{"formula": "Sn2Al2Se3S", "sg": "Fmm2, #42", "case": "ε_[010] = -4.5%, uniaxial", "xc": "LDA", "lowest optical phonon at the zone centre (negative if imaginary) [cm⁻¹]": 55.17}
{"formula": "Ga2Ru3Mn", "sg": "P-3m1, #164", "xc": "OFR2", "density of states within about 0.2 eV of the Fermi level [states/eV per atom]": 0.600, "spin polarisation near the Fermi level [%]": 17.58, "largest spin moment on one atom [μB]": 2.658}
{"formula": "GaTiLu", "sg": "P4/nmm, #129", "xc": "r²SCAN+SOC", "density of states within about 0.2 eV of the Fermi level [states/eV per atom]": 0.908}
{"formula": "CsRbH4P2", "sg": "Pm", "xc": "r2SCAN", "remark": "without LO-TO splitting", "highest zone-center phonon [cm⁻¹]": 2334}